DFT results

Q: What does r2SCAN+rVV10//rev-vdW-DF2 give for (CH₃)₂NNH₂ on Ir(111) with 9.7 preadsorbed F atoms per nm² (lateral cell area: 1.03 nm²) (remark: the same calculation in rev-vdW-DF2 missed its lab check on clean surfaces)?
A: The adsorption energy E_ads (negative = bound) is -4.25 eV and the adsorption energy relative to that on the clean surface (positive = destabilized) is -2.06 eV.

Task: estimate the optB88-vdW//rev-vdW-DF2 result for the decomposition of surface-bound CCHCHCHC to surface-bound CHCHC and CHC on aluminum-terminated Al₃Ta(110) (remark: not checked against measurements).
Answer: reaction energy with each species adsorbed separately 0.49 eV